First-principles data

[r2SCAN+rVV10] shorted parallel-plate capacitor made of (0001)-oriented WZ Al₀.₆₇Sc₀.₃₃N and (111)-oriented, silicon-terminated CoSi₂ electrodes, 8 cation planes thick, ordered alloy with zigzag chains of the rarer cation, fluorite-type CoSi2 strained to fit the film, abrupt single-domain model, at the interface that the polarization points toward (remark: not checked against measurements; an electrode reconstructed): areal density of contacts from the film's Sc to the electrode's Co = 4.8 per nm², shortest length of contacts from the film's Sc to the electrode's Co = 2.84 Å, mean length of contacts from the film's Sc to the electrode's Co = 3.18 Å, areal density of contacts from the film's Al to the electrode's Co = 1.2 per nm², shortest length of contacts from the film's Al to the electrode's Co = 2.88 Å, mean length of contacts from the film's Al to the electrode's Co = 2.88 Å